When the Mo$_{\mathrm{Al}}$ defect in AlN (charge +2, spin 1/2, about Cs symmetry, nucleus: N with 1 Mo at 1.88 Å and 3 Al at 1.95 to 2.01 Å, 1.88 Å from the atom with the most spin) is calculated with DFT-HSE06, the spin-up minus spin-down p occupation in the atom's PAW sphere is -0.003 electrons.
When the Ca$_{\mathrm{Ga}}$-F$_{\mathrm{O}}$ complex in β-Ga$_2$O$_3$ (charge +1, spin 1/2, on the O site with 3 Ga at a mean 1.91 Å and the Ga site with 6 O at a mean 2.00 Å, about C1 symmetry, nucleus: O with 3 Ga at 1.86 to 1.95 Å, 2.78 Å from the atom with the most spin) is calculated with DFT-HSE06, the spin-up minus spin-down p occupation in the atom's PAW sphere is 0.034 electrons.
When the Hf$_{\mathrm{Mg}}$ defect in MgO (charge 0, spin 1, about C2h symmetry, nucleus: O with 5 Mg at 2.02 to 2.18 Å and 1 Hf at 2.22 Å, 2.22 Å from the atom with the most spin, mean of 2 alike) is calculated with DFT-HSE06, the spin-up minus spin-down p occupation in the atom's PAW sphere is 0.026 electrons.
We ran DFT-HSE06 on La on Hf's site in HfO2 in Pca21 (charge 0, spin 1/2, about C1 symmetry, nucleus: O with 1 O at 2.08 Å and 4 Hf at 2.19 to 2.32 Å, 2.08 Å from the atom with the most spin) (remark: a lower, rearranged state exists; the electron may be partly the host's own) and found that its spin-up minus spin-down p occupation in the atom's PAW sphere is 0.339 electrons.